BaMgTe2 (space group I4/mcm); r2SCAN+rVV10; formation energy: -1.52 eV per atom
ScIr4Ga3 (space group Im-3m); r²SCAN; formation energy: -0.65 eV per atom
Sr2Ni3O6 (space group R-3c); r2SCAN+U; formation energy: -1.66 eV per atom
Ag2PO3 (space group P-31m); r2SCAN+rVV10; formation energy: -1.25 eV per atom
GdTa4Os5 (space group P2/m); r²SCAN; formation energy: -0.28 eV per atom
K2MnRuO4 (space group P2/m); r2SCAN+U; formation energy: -1.63 eV per atom
Cs3Sn2Br7 (space group I4/mmm); HSEsol; formation energy: -1.41 eV per atom
hafnium(IV) nitride (space group Pnma); r²SCAN; formation energy: -1.87 eV per atom
Mo2HF7 (space group I41md); r2SCAN+U; formation energy: -2.52 eV per atom
LiMgMoF6 (space group Cm); r2SCAN+U; formation energy: -3.16 eV per atom
TaTcTe4 (space group Pc); r2SCAN+rVV10; formation energy: -0.38 eV per atom
Na3H(OH)2 (space group Ama2); GGA-PBE; formation energy: -1.03 eV per atom
CrAsO3 (space group P-31c); r2SCAN+U+rVV10; formation energy: -1.86 eV per atom
ScAsO3 (space group R3m); r2SCAN+D4; formation energy: -2.57 eV per atom
BaPbBr4 (space group P4/mmm); r2SCAN+rVV10; formation energy: -1.76 eV per atom
Rb3LiPb2O6 (space group C2/m); r2SCAN+rVV10; formation energy: -1.45 eV per atom
Li12Ba4La (space group P-6m2); r²SCAN; formation energy: 0.07 eV per atom
Ta3O7F (space group Cmm2); r²SCAN; formation energy: -3.15 eV per atom
CsRbO (space group Pnma); r²SCAN; formation energy: -1.07 eV per atom
K2NiCl6 (space group P63mc); r2SCAN+rVV10; formation energy: -1.46 eV per atom
BaLa2I8 (space group C2/m); r²SCAN; formation energy: -1.79 eV per atom
double perovskite barium indium tantalate; GGA-PBE; formation energy: -2.67 eV per atom
CaNpNi8B2 (space group P6/mmm); r²SCAN; formation energy: -0.35 eV per atom
hexagonal sodium bismuth fluoride; r²SCAN; formation energy: -2.75 eV per atom